Simulation summary

the reaction Rh(EtCp)(cod)(g) + 9/4 CH3OH(g) → Rh(s) + 15/2 C2H4(g) + 9/4 CO(g) (cod: 1,5-cyclooctadiene) was studied in rev-vdW-DF2 (remark: this method missed its lab check, putting depositions too far uphill), where its electronic reaction energy ΔE<sub>r</sub> equals 6.21 eV, its Δ<sub>r</sub>G at 200 °C, p<sub>i</sub> = 1 bar for every gas equals 0.23 eV, its Δ<sub>r</sub>G at 300 °C, p<sub>i</sub> = 1 bar for every gas equals -0.88 eV and its Δ<sub>r</sub>G at 400 °C, p<sub>i</sub> = 1 bar for every gas equals -1.98 eV.
The initial uptake of dichlorobis(cyclopentadienyl)hafnium with no inhibitor on surface pair a-Si<sub>3</sub>N<sub>4</sub> (NH<sub>2</sub> at 4.3 nm⁻², NH at 4.3 nm⁻²) versus a-SiO<sub>2</sub> (OH at 4.1 nm⁻²) (precursor at 10 Pa) was studied in transition-state theory on optB88-vdW//r²SCAN+rVV10 (no better than guessing on published processes) (remark: r2SCAN+rVV10 missed its lab check on sticking probabilities; first steps on ideal surfaces, not a film's selectivity; one patch of a glass that a learned potential made; the limits are for a further step that takes 1 s or no time; the reference surface relaxed to a lower form; the slab has a lower form; this approach missed its lab check on selectivity; uptake on SiO2 may be too low), where its lower-bound estimate of the decadic logarithm of the uptake-rate ratio of Si<sub>3</sub>N<sub>4</sub> to SiO<sub>2</sub> at 150 °C equals -6.1 and its log10 of the Si<sub>3</sub>N<sub>4</sub>/SiO<sub>2</sub> uptake rate ratio, upper limit, at 150 °C equals -5.0.
Within PBE0-D3(BJ), gaseous Li(OiPr) is found to have a dipole moment μ of 5.45 D, a HOMO level of -5.78 eV, a calculated HOMO–LUMO gap of 4.75 eV, a vibrational zero-point energy of 256.9 kJ/mol, a S°(298 K) of 321 J/(mol K) and a harmonic vibrational frequency of the most intense IR band of 1283 cm-1.
the gas-phase dissociative electron attachment e⁻ + SiH2(iPr) → SiH(iPr) + H⁻ was studied in B2GP-PLYP-D3(BJ)//ωB97X-D3(BJ) (remark: not checked against measurements), where its 0 K thermochemical threshold energy equals 2.38 eV.
Within r²SCAN+rVV10, the reaction [C6H15O3Si]* + HfCp(NMe2)3 → NMe2* + [C6H15O3Si]Hf(C5H5)(NMe2)2* (HfCp(NMe2)3 = (cyclopentadienyl)tris(dimethylamido)hafnium) at a full inhibitor layer of trimethoxy(propyl)silane (bound by Si(nPr)(OMe)3 → SiC6H15O3* + ½ H2; 1.9 per nm²) on bare Ru(0001) (1.57 nm² cell) (remark: an unconfirmed saddle) is found to have a reacting Hf-O distance at the transition state of 2.33 Å, a reacting Hf-N distance at the transition state of 3.20 Å and a reacting N-Ru distance at the transition state of 2.18 Å.
the product complex for the gas-phase ligand-exchange reaction Zn(C<sub>2</sub>H<sub>5</sub>)<sub>2</sub> + AlI<sub>3</sub> → Zn(C<sub>2</sub>H<sub>5</sub>)I + Al(C<sub>2</sub>H<sub>5</sub>)I<sub>2</sub> (singlet) was studied in ωB97X-D3(BJ), where its r(Al–C) for the bond made in the reaction equals 1.93 Å and its Mayer bond index of the Al-C bond that the reaction creates equals 1.11.
Within B2GP-PLYP-D3(BJ)//ωB97X-D3(BJ), the gas-phase dissociative ionization e⁻ + HfCl3(OEt) → HfCl2(OEt)⁺ + Cl + 2 e⁻ (remark: not checked against measurements) is found to have a 0 K thermochemical threshold energy of 12.32 eV.
Within LAK ΔSCF on r²SCAN geometries, a Ga atom (neighbours O at 1.84, 1.85, 1.85 and 1.87 Å; nearest metal Ga at 2.96 Å) in amorphous phase of In-Ga-Zn-O with 1:3:2 cation stoichiometry (defect-free, quenched sample 7) (remark: not checked against measurements; a learned potential made the glass) is found to have a Ga 2p core-level binding energy shift relative to the Ga average in the defect-free film of 0.14 eV.